Crystal	Space group	System	Theory	E_strain [meV per atom]	σ (uniaxial, tension positive) [GPa]
trigonal AlBP2	P3m1	[1-100] axis strained uniaxially by +1%	MS1	0.938	1.915
Ag (silver)	-	[110] axis strained uniaxially by -1%	MEAM (force field)	0.524	-1.023